Compound  System  Method  Remark  Result
a-Si:H supercell of composition H₁₂Si₁₀₈ (hydrogen atomic fraction 10%)  reaction Si-H + HCl → Si-Cl + H2 of one molecule with one Si-H bond, at one representative 1.5 Å bond, attacked Si with bond lengths Si–H 1.50 Å and Si–Si 2.38, 2.39 and 2.41 Å, leaving H bonded to 1 Si  PBE0-D3(BJ) on r2SCAN+rVV10 geometries  barely checked against measurements; a learned potential made the glass; some cells of the glass have a lower form; probably about 0.2 eV too low, to judge by coupled cluster on molecules  energy of the transition state with respect to the separated reactants (free molecule and glass) 1.10 eV
amorphous SiOCN with 11 at.% H (Si₄₀O₄₀N₁₈C₁₀H₁₄ model)  reaction Si-O + HCl → Si-Cl + H-O of one molecule with one Si-O bond, one representative site, d(Si–O) = 1.6 Å, ∠Si–O–Si = 142°, attacked Si bound to 4 O, leaving O to 2 Si  r2SCAN+rVV10  barely checked against measurements; the glass is a bond-switching model; probably about 0.2 eV too low, to judge by coupled cluster on molecules; the attacked bond doesn't fully break  energy of the transition state with respect to the separated reactants (free molecule and glass) 1.57 eV; E_TS − E(lowest state of the molecule beside the bond) 1.78 eV
a-Si₂N₂O (1.7 NH₂ nm⁻², 3.4 OH nm⁻², 3.4 NH nm⁻²)  etch step (*N)(*O)2Si(NH2) + HCl(g) → (*O)2SiCl(NH2) + *NH (HCl breaking the Si-N back bond), Si center, neighbors before reaction O (1.63 Å), O (1.64 Å), N (1.71 Å) and N (1.72 Å), scission of the 1.72 Å bond, 1.18 nm² cell  r2SCAN+rVV10  this method missed its lab check on barriers; its edge-sharing tetrahedra may be unusually reactive; one patch of a glass that a learned potential made; one site of one small amorphous model; the surface is metastable, as it has a lower form  E_TS (relative to separated reactants) 0.52 eV; activation barrier in the backward direction from an intermediate 0.80 eV
Si(111):H with one H per top Si  etch step (*Si)GeBr3 + Br(g) → *Si• + GeBr4(g) (Br• breaking the last Ge-Si back bond, from the Ge side), 1.15 nm² slab cell  RPBE//r2SCAN+rVV10  r2SCAN+rVV10 missed its lab check on barriers; a barrierless path may exist; semilocal DFT tends to lower or remove radicals' barriers; without the halogen atom's spin-orbit coupling  E_TS relative to the separated reactants 0.41 eV
amorphous Si3N4 with 4.3 NH2 and 4.3 NH per nm²  etch step (*N)SiF3 + HF(g) + H2O(g) → *NH + H2O(g) + SiF4(g) (HF breaking the last Si-N back bond, with H2O as the proton's relay; once the site has reacted with 2 HF), at the Si that starts bonded to F at 1.58, F at 1.58, F at 1.58 and N at 1.67 Å, whose 1.67 Å bond breaks, 1.16 nm² cell  RPBE//r2SCAN+rVV10  r2SCAN+rVV10 missed its lab check on barriers; its edge-sharing tetrahedra may be unusually reactive; one patch of a glass that a learned potential made; one site of one small amorphous model; the surface is metastable, as it has a lower form  E_TS (relative to separated reactants) 1.04 eV; backward barrier from the surface-bound products 1.51 eV
Zr₂Al₂O₇ (amorphous)  reaction Zr-O + H2 → Zr-H + H-O of one molecule with one Zr-O bond, attack on the Zr of an ZrO7 unit at one 2.23 Å bond chosen for a low saddle point, leaving O shared by 3 Zr at 87° and 146° to that bond  r2SCAN+rVV10  barely checked against measurements; a learned potential made the glass; other bonds change too; probably about 0.2 eV too low, to judge by coupled cluster on molecules; the search is unsure in glasses with a metal  energy of the transition state with respect to the separated reactants (free molecule and glass) 1.02 eV; E_TS − E(lowest state of the molecule beside the bond) 0.39 eV
As₂Se₃ (amorphous)  reaction As-Se + HF → As-F + H-Se of one molecule with one As-Se bond, site-averaged over 3 representative bonds  PBE0-D3(BJ) on r2SCAN+rVV10 geometries  barely checked against measurements; a learned potential made the glass; probably about 0.2 eV too low, to judge by coupled cluster on molecules; at some sites a higher saddle may lie on the way  energy of the transition state with respect to the separated reactants (free molecule and glass) 1.21 eV; E_TS − E(lowest state of the molecule beside the bond) 1.53 eV
ZnSnO₃ (amorphous)  reaction Zn-O + H2O → Zn-OH + H-O of one molecule with one Zn-O bond, one 2.01 Å bond, chosen for its low-lying saddle point, between the attacked Zn (bonded to 4 O) and the leaving O (bonded to 2 Sn and 1 Zn, at 98° and 132° to the bond)  r2SCAN+rVV10  barely checked against measurements; a learned potential made the glass; other bonds change too; probably about 0.2 eV too low, to judge by coupled cluster on molecules; the search is unsure in glasses with a metal; includes a lasting rearrangement of the glass  energy of the transition state with respect to the separated reactants (free molecule and glass) -0.07 eV
F-covered bixbyite Y₂O₃(111) with 3.1 F atoms per nm²  ligand transfer F* + SiHCl(CH3)2 → Cl* + SiHF(CH3)2, which hands Cl to a top Y atom (originally bonded to 3 O and 3 F), 1.94 nm² slab cell  r2SCAN+rVV10  this method missed its lab check on barriers  E_TS relative to the separated reactants 0.35 eV; backward barrier from the adsorbed product state 1.57 eV
ZrSiO₄ (amorphous)  reaction Si-O + H2 → Si-H + H-O of one molecule with one Si-O bond, one representative site, d(Si–O) = 1.64 Å, ∠Si–O–Si = 120°, attacked Si bound to 4 O, leaving O to 2 Si  PBE0-D3(BJ) on r2SCAN+rVV10 geometries  barely checked against measurements; a learned potential made the glass; other bonds change too; probably about 0.2 eV too low, to judge by coupled cluster on molecules; the search is unsure in glasses with a metal; the highest of 2 saddles  energy of the transition state with respect to the separated reactants (free molecule and glass) 2.38 eV; E_TS − E(lowest state of the molecule beside the bond) 2.33 eV
hydrogenated a-SiC containing 42 atom % H (Si₄₀C₄₄H₆₀ supercell)  reaction Si-C + H2S → Si-SH + H-C of one molecule with one Si-C bond, lowest identified by screening such bonds  rev-vdW-DF2 on r2SCAN+rVV10 geometries  barely checked against measurements; the glass is a bond-switching model; probably about 0.2 eV too low, to judge by coupled cluster on molecules  energy of the transition state with respect to the separated reactants (free molecule and glass) 1.34 eV
amorphous InGaZnO4  reaction In-O + H2 → In-H + H-O of one molecule with one In-O bond, at one 2.2 Å bond picked for a low transition state, with the attacked In bonded to 5 O, and the leaving O to 2 Zn and 2 In at angles of 103°, 104° and 105° to the bond  r2SCAN on r2SCAN+rVV10 geometries  barely checked against measurements; a learned potential made the glass; other bonds change too; probably about 0.2 eV too low, to judge by coupled cluster on molecules; the search is unsure in glasses with a metal; reducing the cations instead may be far more favourable; includes a lasting rearrangement of the glass  energy of the transition state with respect to the separated reactants (free molecule and glass) 1.10 eV
CH₂-bridged OSG (SiCOH) with CH₂ at 25% of the bridging sites (modeled as Si₃₂C₁₆O₄₈H₃₂)  reaction Si-C + CH3OH → Si-OCH3 + H-C of one molecule with one Si-C bond, site-averaged over 3 representative bonds  r2SCAN on r2SCAN+rVV10 geometries  barely checked against measurements; the glass is a bond-switching model; probably about 0.2 eV too low, to judge by coupled cluster on molecules  energy of the transition state with respect to the separated reactants (free molecule and glass) 2.16 eV; E_TS − E(lowest state of the molecule beside the bond) 2.31 eV
GeSe₂ (amorphous)  reaction Ge-Se + H2O → Ge-OH + H-Se of one molecule with one Ge-Se bond, at one 2.4 Å bond picked for a low product, with the attacked Ge bonded to 4 Se, and the leaving Se to 1 Se and 1 Ge at an angle of 108° to the bond  r2SCAN+rVV10  barely checked against measurements; a learned potential made the glass; probably about 0.2 eV too low, to judge by coupled cluster on molecules; a higher saddle may lie on the way  energy of the transition state with respect to the separated reactants (free molecule and glass) 0.78 eV; E_TS − E(lowest state of the molecule beside the bond) 0.99 eV
ZrO₂ (amorphous)  reaction Zr-O + H2S → Zr-SH + H-O of one molecule with one Zr-O bond, one bond chosen for product stability, 1.96 Å long, coordination 6 O at the attacked Zr and 2 Zr at the leaving O, angle at that O 146°  r2SCAN on r2SCAN+rVV10 geometries  barely checked against measurements; a learned potential made the glass; other bonds change too; probably about 0.2 eV too low, to judge by coupled cluster on molecules; the search is unsure in glasses with a metal  energy of the transition state with respect to the separated reactants (free molecule and glass) 1.84 eV; E_TS − E(lowest state of the molecule beside the bond) 0.56 eV
bare monoclinic HfO₂(1̄11)  reaction CCTBA → CO* + C11H10Co2O5* (dissociative adsorption), in-plane supercell area 1.31 nm²  rev-vdW-DF2//r2SCAN+rVV10  r2SCAN+rVV10 missed its lab check on barriers; a higher saddle may lie on the way; a lower path may exist  TS energy vs. separated reactants 1.70 eV; activation energy of the reverse reaction 1.37 eV